Calculated properties

HSE06+D3 run on In2Te5 (space group C2/m, #12) finished: average distance d_avg from Te to the 3 nearest atoms = 2.913 Å
r²SCAN+D3(BJ) run on NbTe3 (space group P21/m, #11) finished: average distance d_avg from Te to the 3 nearest atoms = 2.879 Å
r²SCAN+D3(BJ) run on Ta2WTe4S2 (space group Cm, #8) finished: average distance d_avg from Te to the 3 nearest atoms = 2.783 Å, average distance d_avg from S to the 3 nearest atoms = 2.472 Å
rev-vdW-DF2 run on HfTiTeS2Se (space group P1, #1) finished: average distance d_avg from Te to the 3 nearest atoms = 2.829 Å